{"formula": "TaVWSi₆", "sg": "Fmm2, orthorhombic", "xc": "r²SCAN", "lattice parameter a [Å]": 4.542, "lattice constant b [Å]": 7.899, "lattice parameter c [Å]": 13.58, "density [g cm⁻³]": 7.962, "avg. NN distance rNN [Å]": 2.587, "closest atom–atom distance [Å]": 2.574}
{"formula": "La₄SbTe₇", "sg": "P4̄m2, tetragonal", "xc": "r²SCAN", "lattice parameter a [Å]": 4.527, "lattice parameter c [Å]": 18.83}
{"formula": "HgZnSn2Sb4", "sg": "I-4", "case": "Tl substituting for Hg, 20% Tl", "xc": "r²SCAN", "lattice parameter a [Å]": 6.452, "lattice parameter c [Å]": 12.90, "⟨d⟩ from the doped site to its 4 NNs [Å]": 2.897, "change in cell volume per atom [%]": 1.114}
{"formula": "ordered Al₀.₅Ga₀.₅N", "sg": "P3m1, trigonal", "xc": "r²SCAN", "lattice parameter a [Å]": 3.146, "lattice parameter c [Å]": 10.19}
{"formula": "Hf₃Ta₂NbC₆", "sg": "P3̄m1, trigonal", "case": "Ti_{Hf} center (site 2 of 2), 1 in 9", "xc": "r²SCAN", "lattice parameter a [Å]": 3.202, "lattice parameter c [Å]": 15.74, "⟨d⟩ from the doped site to its 6 NNs [Å]": 2.257, "change in cell volume per atom [%]": -0.938}
{"formula": "MgYPd4Sn2", "sg": "C2/m", "xc": "r²SCAN", "lattice parameter a [Å]": 8.045, "lattice constant b [Å]": 4.636, "lattice parameter c [Å]": 8.235, "density [g cm⁻³]": 8.879, "avg. NN distance rNN [Å]": 2.761, "average distance d_avg from Sn to the 14 nearest atoms [Å]": 3.059}
{"formula": "Ta₂NbN₃", "sg": "P6₃/mmc, hexagonal", "xc": "r²SCAN", "lattice parameter a [Å]": 2.911, "lattice parameter c [Å]": 17.62}
{"formula": "Cu₄SnSb", "sg": "F4̄3m, cubic", "case": "Mg_{Sn} center, 1 in 4", "xc": "r²SCAN", "lattice parameter a [Å]": 7.175, "⟨d⟩ from the doped site to its 16 NNs [Å]": 2.948, "change in cell volume per atom [%]": -1.562}
{"formula": "Zr₅Ge₄", "sg": "P6₃/mcm, hexagonal", "xc": "r²SCAN", "lattice parameter a [Å]": 8.339, "lattice parameter c [Å]": 5.701}
{"formula": "InAlPAs", "sg": "P-4m2", "case": "Cd substituting for Al, 12.5% Cd", "xc": "r²SCAN", "lattice parameter a [Å]": 4.089, "lattice parameter c [Å]": 11.72, "⟨d⟩ from the doped site to its 4 NNs [Å]": 2.587, "change in cell volume per atom [%]": 1.270}
{"formula": "Ba₂Mg₂Ga", "sg": "C2/c, monoclinic", "xc": "r²SCAN", "lattice parameter a [Å]": 11.98, "lattice constant b [Å]": 7.648, "lattice parameter c [Å]": 8.024}
{"formula": "6H-zinc monosulfide", "case": "Au_{Zn} center (site 1 of 3), 1 in 24", "xc": "r²SCAN", "lattice parameter a [Å]": 3.810, "lattice parameter c [Å]": 18.79, "⟨d⟩ from the doped site to its 4 NNs [Å]": 2.452, "change in cell volume per atom [%]": 0.558}